DFT results

r2SCAN gives CeSc3(BO3)4 [R32] a formation energy of -3.28 eV/atom. the learned potential PET-OMATPES, at its own relaxed structure and not DFT's gives CoRh₅As₃ [Amm2, no. 38] a mean atomic volume of the MLFF-optimized structure of 14.21 Å³ per atom, a formation energy ΔE_f with structures relaxed and evaluated by a machine-learned interatomic potential of -0.355 eV/atom and a formation energy with respect to competing phases, with relaxations and energies from the same ML interatomic potential of 121 meV per atom. r2SCAN gives Sr₂Zn₂O(BO₃)₂ [P6̄, no. 174] a mass density of 4.17 g cm⁻³, an energy relative to the most stable decomposition products of 66 meV per atom and an E_coh of 5.52 eV/atom. r2SCAN gives Ca₂Mn₂CoAs₃ [Cmcm, no. 63] an atomic volume of 21.0 Å³ per atom.